Computed values

HSE06 hybrid DFT gives Al3InO4 in Amm2 (remark: doubtful: the cell and its end members may not have kept one structure) an alloy formation enthalpy from the I4/mmm parent compounds InO and AlO of -13.76 meV/atom.